hexagonal gallium nitride, Ga-on-N antisite, charge +2, spin 1, about C3v symmetry, nucleus: N with 4 Ga at 1.92 to 1.96 Å, 3.3 Å from the atom with the most spin, mean of 3 alike | PBEsol on HSE06 geometries | isotropic ¹⁴N hfcc 3.33 MHz | ¹⁴N dipolar HFCC A_dip (A∥ = A_iso + 2A_dip) 1.00 MHz | ¹⁴N nuclear quadrupole coupling constant -0.45 MHz | spin density integrated over the atom's Voronoi cell 0.037 electrons
β-silicon nitride (P6_3/m), N vacancy, charge -2, spin 1/2, on the N site with 3 Si at a mean 1.74 Å, about Cs symmetry, nucleus: N with 3 Si at 1.71 to 1.82 Å, 3.79 Å from the atom with the most spin, mean of 2 alike | r2SCAN on HSE06 geometries (remark: in a test radical the isotropic part was over 25% off the all-electron value) | isotropic ¹⁴N hfcc 39.6 MHz | ¹⁴N dipolar HFCC A_dip (A∥ = A_iso + 2A_dip) 1.69 MHz
disilicon dinitride oxide (Si2N2O) (Cmc2_1), N vacancy neighboring H in an interstitial position, charge +1, spin 1/2, about C1 symmetry, nucleus: N with 3 Si at 1.69 to 1.74 Å, 1.69 Å from the atom with the most spin | r2SCAN on HSE06 geometries (remark: this charge is never the stable one; in a test radical the isotropic part was over 25% off the all-electron value) | isotropic ¹⁴N hfcc 17.7 MHz | ¹⁴N dipolar HFCC A_dip (A∥ = A_iso + 2A_dip) 4.75 MHz
α-quartz silica (P3_221), N substituting for O neighboring Cu in an interstitial position, charge +2, spin 1, about C1 symmetry, nucleus: N with 2 Si at 1.76 to 1.77 Å and 1 Cu at 1.85 Å, part of the defect and with the most spin | hybrid DFT (HSE06) | isotropic ¹⁴N hfcc 22.0 MHz | ¹⁴N dipolar HFCC A_dip (A∥ = A_iso + 2A_dip) 18.3 MHz | ¹⁴N nuclear quadrupole coupling constant 4.54 MHz | EFG asymmetry (Vxx − Vyy)/Vzz 0.02 | spin density integrated over the atom's Voronoi cell 0.934 electrons | s-orbital spin population in the atom's PAW sphere 0.027 electrons
h-boron nitride, C substituting for B, at the measured lattice, charge 0, spin 1/2, about C3v symmetry, nucleus: N with 3 B at 1.44 to 1.45 Å, 3.24 Å from the atom with the most spin | r2SCAN on HSE06 geometries (remark: in a test radical the isotropic part was over 25% off the all-electron value) | isotropic ¹⁴N hfcc 0.89 MHz | ¹⁴N dipolar HFCC A_dip (A∥ = A_iso + 2A_dip) 0.21 MHz
wurtzite AlN (P63mc), Al on N's site, charge +3, spin 1/2, about C1 symmetry, nucleus: N with 4 Al at 1.87 to 1.92 Å, 2.8 Å from the atom with the most spin | hybrid DFT (HSE06) (remark: this charge is never the stable one) | isotropic ¹⁴N hfcc 21.0 MHz | ¹⁴N dipolar HFCC A_dip (A∥ = A_iso + 2A_dip) 2.87 MHz | ¹⁴N nuclear quadrupole coupling constant 0.37 MHz | EFG asymmetry (Vxx − Vyy)/Vzz 0.37 | spin density integrated over the atom's Voronoi cell 0.059 electrons | s-orbital spin population in the atom's PAW sphere 0.007 electrons
corundum (aluminum oxide), N substituting for O neighboring an Al vacancy, charge -1, spin 1/2, about C1 symmetry, nucleus: N with 1 O at 1.42 Å and 2 Al at 2.00 to 2.01 Å, part of the defect and with the most spin | DD-PBE0 on HSE06 geometries | isotropic ¹⁴N hfcc 49.1 MHz | ¹⁴N dipolar HFCC A_dip (A∥ = A_iso + 2A_dip) 44.2 MHz | ¹⁴N nuclear quadrupole coupling constant -7.51 MHz | spin density integrated over the atom's Voronoi cell 0.849 electrons
IGZO (InGaZnO4) (P2/m), N in an interstitial position, Ga and Zn ordered in rows, charge +2, spin 1/2, about Cs symmetry, nucleus: N with 2 O at 1.33 to 1.36 Å and 1 In at 2.20 Å, part of the defect and with the most spin | DD-PBE0 on HSE06 geometries | isotropic ¹⁴N hfcc 45.4 MHz | ¹⁴N dipolar HFCC A_dip (A∥ = A_iso + 2A_dip) 42.2 MHz | ¹⁴N nuclear quadrupole coupling constant 5.19 MHz | spin density integrated over the atom's Voronoi cell 0.675 electrons
4H-silicon carbide (P6_3mc), P substituting for Si neighboring N in an interstitial position, 4H polytype, charge +1, spin 1/2, on the quasi-cubic site of Si, about C1 symmetry, nucleus: N with 1 C at 1.36 Å and 2 Si at 1.70 to 1.72 Å, part of the defect, 1.36 Å from the atom with the most spin | hybrid DFT (HSE06) | isotropic ¹⁴N hfcc -2.33 MHz | ¹⁴N dipolar HFCC A_dip (A∥ = A_iso + 2A_dip) 4.86 MHz | ¹⁴N nuclear quadrupole coupling constant -3.54 MHz | EFG asymmetry (Vxx − Vyy)/Vzz 0.30 | spin density integrated over the atom's Voronoi cell 0.075 electrons | p-orbital spin population in the atom's PAW sphere 0.044 electrons
m-zirconium dioxide, N substituting for O neighboring H in an interstitial position, charge +1, spin 1/2, on the O site with 3 Zr at a mean 2.09 Å, about C1 symmetry, nucleus: N with 1 H at 1.03 Å and 3 Zr at 2.21 to 2.37 Å, part of the defect and with the most spin | DD-PBE0 on HSE06 geometries (remark: this charge is never the stable one) | isotropic ¹⁴N hfcc 22.4 MHz | ¹⁴N dipolar HFCC A_dip (A∥ = A_iso + 2A_dip) 37.6 MHz | ¹⁴N nuclear quadrupole coupling constant 4.76 MHz | spin density integrated over the atom's Voronoi cell 0.735 electrons
rutile GeO2 (P42/mnm), N on O's site next to a vacancy of O, charge +2, spin 1/2, about C2v symmetry, nucleus: N with 3 Ge at 1.86 to 2.11 Å, part of the defect and with the most spin | r2SCAN on HSE06 geometries (remark: in a test radical the isotropic part was over 25% off the all-electron value) | isotropic ¹⁴N hfcc 63.8 MHz | ¹⁴N dipolar HFCC A_dip (A∥ = A_iso + 2A_dip) 42.6 MHz
cubic yttria, N substituting for O, charge +2, spin 1/2, about C1 symmetry, nucleus: N with 1 O at 1.38 Å and 3 Y at 2.30 to 2.58 Å, part of the defect and with the most spin | PBEsol on HSE06 geometries | isotropic ¹⁴N hfcc 13.0 MHz | ¹⁴N dipolar HFCC A_dip (A∥ = A_iso + 2A_dip) 30.9 MHz | ¹⁴N nuclear quadrupole coupling constant -6.95 MHz | spin density integrated over the atom's Voronoi cell 0.645 electrons